Calculated properties

| crystal | symmetry | theory | elastic constant (C44) [GPa] | elastic constant (C55) [GPa] | elastic constant (C66) [GPa] |
|---|---|---|---|---|---|
| TbPdGa2 | Cmcm, No. 63 | r2SCAN | 60.8 | 80.6 | 42.1 |